formula & space group & system & theory & remark & result \\
\hline
fcc Ir & - & applied [110]–[001] shear of +4.5% & GFN1-xTB (tight binding) & - & energy relative to the unstrained cell 12.52 meV/atom; shear stress 5.274 GPa \\
Fe5Mn3 & I4/mmm & - & DFT-r2SCAN & - & formation energy 0.19 eV/atom \\
Sn2TeS6 & P-31m & - & MACE-MPA-0+D3(BJ) (machine-learned potential) & - & formation energy -0.38 eV/atom \\
Nb5Te2 & I4/mmm & - & r2SCAN+rVV10 & doubtful: it includes the strain energy of another functional's geometry & formation energy -0.27 eV/atom \\